compound	system	functional	remark	result
fluorinated (111) facet of bixbyite In2O3 carrying 3.4 F per square nanometre	ligand transfer F* + AlCl(CH3)2 → CH3* + AlFCl(CH3), which hands CH3 to a top In atom (originally bonded to 3 O and 3 F; already with 2 CH3 in place of as many F; already 2.7 Å from its original site), 1.78 nm² supercell	r2SCAN+rVV10	-	atomic charge of the reacting F atom at the transition state from Bader analysis -0.86 e; atomic charge of the reacting Al atom at the transition state from Bader analysis 2.48 e; atomic charge of the reacting C atom at the transition state from Bader analysis -0.60 e
F-terminated wurtzite ZnO(10-10) with 11.9 F/nm²	ligand transfer F* + CH3OH → OCH3* + HF, which hands OCH3 to a top Zn atom (originally bonded to 4 F and 1 O), 1.34 nm² supercell	r2SCAN+rVV10	the surface is metastable, as it has a lower form	atomic charge of the reacting F atom at the transition state from Bader analysis -0.75 e; atomic charge of the reacting H atom at the transition state from Bader analysis 0.73 e; atomic charge of the reacting O atom at the transition state from Bader analysis -1.17 e